DFT results

According to r2SCAN+U+rVV10, CoVBr6 [C2/m, no. 12] has a V–Br nearest-neighbor distance of 2.47 Å and a Co–Br nearest-neighbor distance of 2.55 Å. According to r²SCAN, Zr4GaGe [P4/mcc] has a minimum Ga–Ga interatomic distance of 2.71 Å, a minimum Ge–Ge interatomic distance of 2.71 Å and a Zr–Ge nearest-neighbor distance of 2.87 Å. According to r²SCAN, CaLaCuAu [F-43m, no. 216] has a Ca–Au nearest-neighbor distance of 3.16 Å, a Ca–Cu nearest-neighbor distance of 3.16 Å and a La–Cu nearest-neighbor distance of 3.16 Å. According to r²SCAN, Pr3Al4AmO12 [C2, no. 5] has an Al–O nearest-neighbor distance of 1.89 Å, an Am–O nearest-neighbor distance of 2.40 Å and a Pr–O nearest-neighbor distance of 2.42 Å. At the r²SCAN level, CaMg(SO4)2 [P-3m1, no. 164] shows a S–O nearest-neighbor distance of 1.47 Å, a Mg–O nearest-neighbor distance of 2.04 Å and a Ca–O nearest-neighbor distance of 2.49 Å. According to r²SCAN, CaP2O6 [P21/c] has a P–O nearest-neighbor distance of 1.48 Å and a Ca–O nearest-neighbor distance of 2.34 Å. According to r²SCAN, Au2In3Sn [R3m, no. 160] has an Au–In nearest-neighbor distance of 2.83 Å and an Au–Sn nearest-neighbor distance of 2.86 Å. According to r²SCAN, WPd7Pt4 [P-1] has a W–Pt nearest-neighbor distance of 2.68 Å, a Pd–Pt nearest-neighbor distance of 2.71 Å, a minimum Pt–Pt interatomic distance of 2.71 Å and a minimum Pd–Pd interatomic distance of 2.73 Å.